HSEsol gives CuLuO2 (space group P63/mmc) a computed direct band gap of 4.090 eV. DFT-r2SCAN gives AuCu2In2NiZr2 (space group P-4m2) a calculated density of 9.779 g/cm^3, a mean nearest-neighbor separation of 2.772 angstrom, a lattice parameter a of 4.525 angstrom, a c of 6.591 angstrom and a mean bond length between the Au site and its 8 nearest neighbours of 2.853 angstrom. DFT-PBEsol predicts that AsAuHfSi (space group P4/nmm) has a computed VBM–CBM gap of 0.00 eV. PET-OMat-S (machine-learned potential) gives AgNiTi4 (space group P4/mmm) a lowest zone-center optical phonon frequency (negative if imaginary) of 90.94 cm^-1.